DFT results

HSE06 ΔSCF on r2SCAN geometries predicts that an O atom (neighbours Ga at 1.84 Å (which has 4 O), In at 2.15 Å (6 O), In at 2.18 Å (4 O); 3.61 Å from the defect) at an O vacancy holding one H (charge -1; as H on metal; the missing O was bonded to 2 In and 1 Ga; nearest metals In at 1.8 Å, Ga at 2.1 Å, In at 2.4 Å, In at 3.5 Å and Ga at 3.5 Å) in amorphous InGaZnO4 (cooled at 270 K/ps) (remark: not checked against measurements; a learned potential made the glass; it may ionize in a larger cell; metals trap two of the electrons, and in HSE06 such forms are almost never as stable as charge +1; without the cell's charged background, about 0.2 eV higher per unit of positive charge) has an O 1s XPS binding energy shift vs. the mean over O atoms in the defect-free film of -0.77 eV.